Calculated properties

[r2SCAN-D4//PBE0-D3(BJ)] gas-phase reaction Si(SiH3)(OMe)3 → Si(OMe)3 + SiH3: bond dissociation enthalpy at 298 K = 307.1 kJ/mol
[PBE0-D3(BJ)] gas-phase reaction Ir(C5Me5)(CO)2 → Ir(C5Me5)(CO) + CO (remark: not checked against measurements; a ground state's spin is unsure): bond dissociation enthalpy at 298 K = 291.6 kJ/mol, reaction entropy at 298 K and 1 bar = 179 J/(mol K)
[ωB97M-V//PBE0-D3(BJ)] gas-phase reaction AuMe3(NMe3) → AuMe3 + NMe3 (remark: this method missed its lab check): bond dissociation enthalpy at 298 K = 119.5 kJ/mol, Gibbs energy of reaction at 298 K and 1 bar = 66 kJ/mol, Gibbs energy of reaction at 500 K and 1 bar = 31 kJ/mol, Gibbs energy of reaction at 700 K and 1 bar = -3 kJ/mol
[ωB97M-V//PBE0-D3(BJ)] gas-phase reaction Zr(SiH3)(OMe)3 → Zr(OMe)3 + SiH3 (remark: not checked against measurements): bond dissociation enthalpy at 298 K = 260.6 kJ/mol, Gibbs energy of reaction at 298 K and 1 bar = 213 kJ/mol, Gibbs energy of reaction at 500 K and 1 bar = 178 kJ/mol, Gibbs energy of reaction at 700 K and 1 bar = 144 kJ/mol